Formula, Space group, Functional, Result
Cs5NpS6, "C2/m, no. 12", r²SCAN+rVV10, calculated minimum direct band gap 0.62 eV; bandgap calculated with spin–orbit coupling (SOC) 0.46 eV
ZnTeI, "C2/m, no. 12", DFT-HSE06, calculated minimum direct band gap 2.04 eV; bandgap calculated with spin–orbit coupling (SOC) 1.83 eV; calculated lowest direct energy gap with spin–orbit effects 1.95 eV